Task: estimate the r²SCAN result for hexagonal W₂Co₃P (P6₃/mmc).
Answer: average net Bader charge per W atom 0.67 e, average net Bader charge per Co atom -0.22 e and average net Bader charge per P atom -0.68 e

Task: estimate the r²SCAN result for tetragonal Y₂ScPd₅Al₂ (P4/mbm).
Answer: average net Bader charge per Y atom 1.72 e, average net Bader charge per Sc atom 1.64 e, average net Bader charge per Pd atom -1.62 e and average net Bader charge per Al atom 1.51 e

Task: estimate the r²SCAN result for tetragonal Au₄GaAl (P4/mmm).
Answer: average net Bader charge per Au atom -0.65 e, average net Bader charge per Ga atom 0.72 e and average net Bader charge per Al atom 1.89 e

Task: estimate the r²SCAN+U result for orthorhombic barium iron molybdate (Immm).
Answer: average net Bader charge per Ba atom 1.60 e, average net Bader charge per Fe atom 1.53 e, average net Bader charge per Mo atom 2.85 e and average net Bader charge per O atom -1.26 e

Task: estimate the r²SCAN+U+rVV10 result for monoclinic V(NH₃)₃F₃ (P2₁/c).
Answer: average net Bader charge per V atom 2.01 e, average net Bader charge per N atom -1.23 e, average net Bader charge per H atom 0.45 e and average net Bader charge per F atom -0.77 e

Task: estimate the r²SCAN result for Hf2As2TeS (Imm2).
Answer: average net Bader charge per Hf atom 1.82 e, average net Bader charge per As atom -0.87 e, average net Bader charge per Te atom -0.76 e and average net Bader charge per S atom -1.14 e

Task: estimate the r²SCAN+U result for Rb2NaCu2F7 (I4/mmm).
Answer: average net Bader charge per Rb atom 0.90 e, average net Bader charge per Na atom 0.93 e, average net Bader charge per Cu atom 1.44 e and average net Bader charge per F atom -0.80 e

Q: What does r²SCAN give for monoclinic Y₂NiP (P2₁/m)?
A: The average net Bader charge per Y atom is 1.58 e, the average net Bader charge per Ni atom is -1.43 e and the average net Bader charge per P atom is -1.74 e.